We ran GGA-PBEsol on the (10-10) surface of Sc2ZrN3 (P-3m1) (8.3 Å film) and found that its workfunction is 3.73 eV.

When a (010) slab of Ta$_{3}$Al (about 10 Å thick (on the ordered crystal's own axes), with In for the outermost Al) is calculated with DFT-LDA, the workfunction is 4.99 eV.

When the (100) facet of SrCd$_{2}$Ge$_{2}$ (I4/mmm, No. 139) (4.5 Å film) is calculated with HSE06 hybrid DFT, the workfunction is 3.24 eV.

When the (110) facet of MgZrRhIn (F-43m, No. 216) (9.3 Å film) is calculated with LDA+SOC, the workfunction is 3.98 eV.

We ran r2SCAN meta-GGA on a (110) slab of Hf$_{3}$SiN (about 10 Å thick (on the ordered crystal's own axes), with Ti for the outermost Hf) (remark: doubtful) and found that its workfunction is 3.50 eV.

We ran HSE06 hybrid DFT on the (110) surface of Mg4ZnIn5 (P4/mmm) (6.7 Å film) and found that its workfunction is 3.93 eV.

We ran GGA-PBEsol on a (0001) slab of Fe$_{2}$Co$_{3}$ (about 10 Å thick ({111} on the underlying cubic axes)) (remark: not the ground state) and found that its workfunction is 5.25 eV.

We ran GGA-PBEsol on the (001) surface of HfTi5Ga6 (Immm) (17.9 Å film) and found that its workfunction is 4.06 eV.

When the (010) facet of PtSeTe (P2$_{1}$/m, No. 11) (3.9 Å film) is calculated with AM05, the workfunction is 4.25 eV.

When the (100) surface of SrMg2Ag4 (I4/mmm) (14.3 Å film) is calculated with HSE06 hybrid DFT, the workfunction is 3.76 eV.

We ran optB88-vdW on the (100) facet of Hf$_{2}$Ti$_{3}$Ge$_{4}$ (P2$_{1}$/c, No. 14) (12.9 Å film) and found that its workfunction is 4.98 eV.

When the (001) facet of In$_{4}$Bi (C2/m, No. 12) (16.5 Å film) is calculated with HSE12s, the workfunction is 3.98 eV.

When the (010) facet of Rh$_{5}$Sn (Cmmm, No. 65) (11.6 Å film) is calculated with N12, the workfunction is 4.61 eV.

We ran HSE06 hybrid DFT on the (100) surface of YPd2Si (Pnma) (3.6 Å film) and found that its workfunction is 3.90 eV.

When a (001) slab of ScTiIr (about 8 Å thick (on the ordered crystal's own axes), with La for the outermost Sc) is calculated with GGA-PBEsol, the workfunction is 2.60 eV.

We ran r²SCAN+D3(BJ) on an atomically thin sheet of Bi$_{3}$Se$_{4}$ (R-3m, No. 166) (1 layer) (remark: doubtful) and found that its workfunction is 4.61 eV.

We ran r2SCAN meta-GGA on the (010) surface of Ca2PtAu (P21/m) (6.6 Å film) and found that its workfunction is 3.19 eV.

When the (110) facet of MnFeAs (F-43m, No. 216) (7.7 Å film) is calculated with r2SCAN meta-GGA (remark: doubtful), the workfunction is 4.00 eV.

We ran DFT-LDA on the (110) surface of Sc2In3 (P4/m) (10.0 Å film) and found that its workfunction is 3.66 eV.

We ran HSE06 hybrid DFT on the (110) surface of Ba3Au2Ge4 (C2/m) (8.3 Å film) and found that its workfunction is 3.08 eV.

We ran HSE06 hybrid DFT on the (10-10) surface of Mg3Y4Bi (R-3m) (7.7 Å film) and found that its workfunction is 3.24 eV.

We ran AM05 on the (10-10) surface of Zr2Si (P-62m) (6.3 Å film) and found that its workfunction is 3.04 eV.

When the (010) facet of Ca$_{2}$Cu$_{2}$Sn (C2/c, No. 15) (8.4 Å film) is calculated with GGA-PBEsol, the workfunction is 3.23 eV.

When the (11-20) facet of Y$_{3}$PSe$_{2}$ (P-3m1, No. 164) (8.0 Å film) is calculated with r2SCAN meta-GGA, the workfunction is 2.95 eV.

We ran r2SCAN meta-GGA on the (010) facet of Ca$_{3}$Zn (Pnma, No. 62) (5.0 Å film) and found that its workfunction is 2.51 eV.

We ran GGA-PBEsol on the (110) facet of LaYAgZn (P4mm, No. 99) (7.7 Å film) and found that its workfunction is 3.29 eV.

When the (110) surface of LaPd2Sn2 (C2/m) (13.0 Å film) is calculated with r2SCAN meta-GGA, the workfunction is 4.52 eV.

When the (11-20) surface of Co3Ni2Ag (P-6m2) (7.6 Å film) is calculated with BEEF-vdW, the workfunction is 4.52 eV.

When the (110) surface of Nb2Sn3 (Cmce) (11.2 Å film) is calculated with rev-vdW-DF2, the workfunction is 4.52 eV.

When the (11-20) facet of Co$_{3}$Pt$_{3}$Ni (R3m, No. 160) (5.3 Å film) is calculated with GGA-PBEsol, the workfunction is 4.97 eV.

When the (110) facet of Nb$_{2}$FePd (P4/mmm, No. 123) (4.0 Å film) is calculated with HSE06 hybrid DFT, the workfunction is 4.36 eV.

When the (110) facet of LaAuCuGa$_{2}$ (P4/nmm, No. 129) (4.3 Å film) is calculated with r²SCAN+rVV10, the workfunction is 3.97 eV.